First-principles data

[r2SCAN+rVV10] perovskite modification of PbTiO3, (110) film at 0% biaxial strain, space group P1, pseudocubic axes a ≤ b (remark: this method missed its lab check; the cell is polar, so this may be a frozen ferroelectric's response; r2SCAN+rVV10 missed a lab check of how strain shifts anatase's soft mode): frequency of the a-polarised soft phonon = 84 cm⁻¹, soft TO mode frequency for E ∥ b = 56 cm⁻¹, soft-mode frequency (E ∥ c) = 56 cm⁻¹, soft-mode fraction of the ionic dielectric constant along a = 0.65, Δε_soft/ε_ion along b = 0.43, proportion of the ionic dielectric response along c arising from the soft phonon = 0.90
[r2SCAN+rVV10] (101) surface of α-cristobalite SiO2 with 4.9 Q³ silanols/nm², band of the wag of CH2 bonded to C and O (mixed with the umbrella of CH3 bonded to C; 3 modes per cell) at the reacting site after the step O-H* + Hf(OEt)4 → O-Hf(OEt)3* + EtOH, 1.6 nm² cell (remark: such values missed their lab check in r2SCAN+rVV10; the product may have lower forms): lowest harmonic frequency in the band = 1391 cm⁻¹, harmonic vibrational frequency of the band's highest mode = 1398 cm⁻¹
[r2SCAN] Ag (#225), N interstitial defect paired with a vacancy: relaxation volume in a 216-site supercell = 2.5 Å^3, minimum interatomic distance between the defect atom and Ag = 2.17 Å, separation between the N defect and the vacancy center = 1.84 Å, QTAIM charge of the N defect atom = -0.98 e
[transition-state theory with Eckart tunneling on r2SCAN-D4//ωB97X-D3(BJ)] the gas-phase reaction Hf(CH3O)(MeCp)2(CH3) + HOSiH2OSiH2OH → Hf(OSiH2OSiH2OH)(MeCp)2(CH3) + CH3OH, path: proton relay through the neighboring OH; second reactant: a molecular model of a pair of neighbouring silanols; surface modeled: silica (remark: not checked against measurements; the direct proton transfer may be lower; overstated, as the saddle lies below the reactants): log10 rate constant (cm3 molecule-1 s-1, 100 °C, high-P limit) = -17.9, log10 rate constant (cm3 molecule-1 s-1, 200 °C, high-P limit) = -18.1, log10 rate constant (cm3 molecule-1 s-1, 300 °C, high-P limit) = -18.2, log10 rate constant (cm3 molecule-1 s-1, 400 °C, high-P limit) = -18.3
[r2SCAN] 3C-SiC (#216), C antisite on the Si site paired with an O-on-C substitution, 3C polytype, charge +2, C3v symmetry, atom: the defect's O, with 3 Si as neighbours: single-atom spring constant k_max along the stiffest direction with all other atoms clamped = 14.8 eV/Å², middle eigenvalue of the on-site force-constant matrix with all other atoms held fixed = 14.6 eV/Å², minimum principal value of the onsite force-constant tensor Φ_ii (all other atoms clamped) = 10.6 eV/Å²
[PBE0-D4//rev-vdW-DF2] sublimation Ga2(C4H7O3)2(Me)4(s) → Ga2(C4H7O3)2(Me)4(g) (C4H7O3 has SMILES COC(=O)C(C)[O-]), molecular crystal, space group P21, 2 formula units per primitive cell (remark: the same calculation in rev-vdW-DF2 missed its lab check on differences between like compounds): sublimation energy excluding zero-point and thermal contributions = 110.9 kJ mol⁻¹, enthalpy of sublimation at 298 K = 106.2 kJ mol⁻¹, D4 dispersion correction to the static sublimation energy = 118.1 kJ mol⁻¹
[r2SCAN] a-InZnO (In:Zn = 1:1), Zn atom (bonded to 4 O; 3.31 Å from the defect) at an O vacancy (charge 0; the missing O was bonded to 3 In and 1 Zn; nearest metals Zn at 1.6 Å, In at 2.0 Å, In at 2.0 Å, In at 2.9 Å and In at 3.1 Å) (remark: not checked against measurements; a learned potential made the glass; with the core hole its sign may differ): ΔE_B(Zn 1s, initial state) with respect to the pristine-film Zn average = 0.27 eV, initial-state contribution to the Zn 1s binding energy shift, referenced to the same atom with no defect present = 0.06 eV
[HSE06 on r2SCAN geometries] amorphous In-Ga oxide (In:Ga = 3:1), O atom (bonded to 3 In and 1 Ga; to 3 In without the defect; 3.35 Å from the defect) at interstitial H (charge -1; as a hydroxyl; nearest metals In at 2.6 Å, In at 2.6 Å, In at 2.9 Å, In at 3.2 Å and In at 3.5 Å) (remark: such values missed their lab check; a learned potential made the glass; metals trap two of the electrons, and in HSE06 such forms are almost never as stable as charge +1): nuclear quadrupole coupling constant C_Q of ¹⁷O = 4.07 MHz
[RPBE//r2SCAN+rVV10] GaN(0001), with OH on three in four of the top Ga atoms and H2O on the rest, reaction O-H* + SiH3(NiPr2) → O-SiH3* + HNiPr2 (first ligand exchange), 1.05 nm² cell (remark: not checked against measurements; the polar slab has an unscreened field): adsorption energy of the reactant before it reacts (negative values mean binding) = 0.37 eV, ΔE_rxn from the separated reactants to the separated products, at the most favourable site found = -0.46 eV
[HSE06] ordered Hf0.5Zr0.5O2 (#7), Sb-on-Hf substitution, net spin 1 μB at charge -2 and 0 μB at charge -3, in a metastable form at charge -2 (remark: one charge is never the lowest (negative U); the same atoms are lower as another defect; the host also self-traps holes; such energies were too low in their lab check): vertical optical emission energy, defect to valence band, charge -3 before capture = 3.47 eV
[rev-vdW-DF2] splitting of adsorbed H2 into 2 adsorbed hydrogen atoms on the iridium (211) surface carrying 2.2 cyclopentadienyl groups per square nanometer, 1.82 nm² cell (remark: the saddle is mainly another motion than the bond's breaking): transition-state H–H bond length for the bond being broken = 0.78 Å, imaginary frequency of the transition state (magnitude, rigid slab) = 274 cm⁻¹, net atomic Bader charges summed over the adsorbate in the transition state = -0.02 e, ΔZPE‡ (forward) = -0.01 eV
[DD-RSH-CAM] ordered Mg0.75Cd0.25Te (#215), Ta-on-Cd substitution, an ordered alloy (remark: spin-orbit coupling matters here, and is left out; less sure for a partly filled d or f shell; a charge may not be stable): (3+/2+) level relative to the valence band maximum = 0.25 eV, (3+/2+) level's depth below the conduction band minimum = 3.11 eV